Simulation summary

Task: estimate the HSE06 result for the (130) surface of LiO3 (Imm2) (ending in O over LiO, from the bulk band edges).
Answer: electron affinity χ 4.88 eV

Task: estimate the r2SCAN result for a self-trapped electron in Bi4Ti3O12 (Pc).
Answer: stabilisation energy of the self-trapped state 0.25 eV, energy level below the conduction band minimum 0.74 eV and lattice deformation energy 0.49 eV

Task: estimate the r2SCAN+rVV10 result for HfP2O6F2 (P-3m1).
Answer: computed monolayer band gap 5.58 eV and computed SOC-included band gap E_g of the monolayer 5.54 eV

Q: What does r2SCAN with HSE06 band edges give for a missing Ga atom in ordered Sc0.25Ga0.75N (Cm) (site at 0.5 0 0.49, multiplicity 2, Wyckoff letter a) (remark: further charges may be stable)?
A: The 300 K emission peak width (FWHM) for capture of a VBM hole by the -2 charge state is 0.36 eV.

Q: What does HSE06 give for lithium lead neptunium oxide (Li2Pb2NpO6) (P-3)?
A: The computed monolayer band gap is 3.67 eV.

Task: estimate the r2SCAN+rVV10 result for the (010) surface of HgCdS2 (Pna21) (ending in HgCdS2 over HgCdS2).
Answer: mean of the two principal surface stresses (tension positive) 0.3 N/m

Q: What does r2SCAN+rVV10 with HSE06 band edges give for an Al-for-Mg substitution in calcium magnesium arsenide (Ca2MgAs2) (Cmc21) (under the most favorable growth conditions for the defect)?
A: The charge-state +1 formation energy (E_F at the VB maximum) is -0.82 eV, the charge-state 0 formation energy (E_F at the VB maximum) is 1.06 eV and the charge-state -1 formation energy (E_F at the VB maximum) is 3.29 eV.

Task: estimate the r2SCAN result for a neutral missing N atom in Mg2GaPN4 (Pmn21) (4b site (0.22, 0.81, 0.09), under N-rich conditions).
Answer: energy of formation 3.83 eV

Q: What does r2SCAN with HSE06 band edges give for Ge vacancy in Ge5Si11 (P1) (site 1a at 0.49 0.43 0.69, in the growth that favours it most)?
A: The charge-state +1 formation energy (E_F at the VB maximum) is 3.00 eV, the charge-state 0 formation energy (E_F at the VB maximum) is 3.17 eV and the charge-state -1 formation energy (E_F at the VB maximum) is 3.98 eV.

Task: estimate the HSE06 result for a Ga-for-Al substitution in theta-aluminium oxide (remark: shallow levels aren't counted).
Answer: sole stable charge state q 0 e

Q: What does r2SCAN with HSE06 band edges give for a missing Be atom in BeSiAsP (I212121) (under the most favorable growth conditions for the defect) (remark: further charges may be stable)?
A: The formation energy ΔE_f with the Fermi level at the center of the bandgap is 2.33 eV.

Task: estimate the r2SCAN result for Sn at infinite dilution in famatinite-type Cu3AsSe4 (remark: it replaces As; with a chemical potential of -0.28 eV for the replaced atom).
Answer: heat of solution ΔH_sol from the pure element -1.51 eV

Task: estimate the HSE06 result for the random-alloy phase of Bi2Te1.133Se1.867 (R-3m).
Answer: computed energy gap 0.76 eV

Q: What does r2SCAN give for a neutral missing In atom in ordered In0.25Al0.75P (P-43m) (indium chemical potential at its upper limit)?
A: The formation energy of the unrelaxed defect is 4.72 eV and the change in net magnetisation is 3 μB.

Q: What does r2SCAN+rVV10 give for the (001) surface plane of indium bismuth telluride (In3BiTe) (P21/m) (In-terminated, with Te beneath)?
A: The mean of the two principal surface stresses (tension positive) is -0.2 N/m.

Q: What does HSE06 give for the (001) surface plane of Rb2UO2Cl4·2H2O (P-1) (OH-terminated, with ClH beneath, from the bulk band edges)?
A: The electron affinity χ is 4.22 eV.

Q: What does r2SCAN with HSE06 band edges give for a Pt interstitial in magnesium palladium platinum oxide (MgPdPt2O6) (Cmmm) (at the chemical potentials of the host's decomposition phases) (remark: further charges may be stable)?
A: The charge-state +2 formation energy (E_F at the VB maximum) is 2.73 eV.

Q: What does r2SCAN+rVV10 give for Sr2SeCl2 (R-3m)?
A: The d_NN(Sr–Cl) is 2.89 Å and the d_NN(Sr–Se) is 3.13 Å.

Task: estimate the HSE06 result for the random-alloy phase of GdTi0.75Cr0.25O3 (Pnma).
Answer: computed energy gap 2.11 eV

Q: What does r2SCAN give for the (10-10) surface plane of Zr3RhPd2Al3 intermetallic (P-62m) (Zr-terminated, with Pd beneath)?
A: The work function Φ is 3.69 eV.

Task: estimate the r2SCAN result for the (100) surface plane of Zn4B6O12Te (I-43m) (terminated by a half layer of B, with 2 Zn beneath, from the bulk band edges).
Answer: IP 7.78 eV

Task: estimate the HSE06 result for the (0001) surface plane of zinc iridium fluoride (ZnIrF6) (R-3) (terminated by 3 F, with Ir beneath, from the bulk band edges).
Answer: IP 9.59 eV

Q: What does HSE06 give for the Si interstitial in B-tantalum(V) oxide (C2/c)?
A: The trap level E_t − E_v (4+/3+) is 3.92 eV and the trap depth E_c − E_t (4+/3+) is 0.79 eV.

Task: estimate the r2SCAN result for the (101) surface plane of LaRh2Sn4 intermetallic (Pnma) (Rh-terminated, with Sn, a half layer of Sn, a half layer of Sn, Sn, Rh, Rh and Rh beneath).
Answer: mean of the two principal surface stresses (tension positive) 1.0 N/m